First-principles data

Fe6GaGe (#187)
functional: DFT (PBEsol)
net magnetic moment: 1.56 μB per atom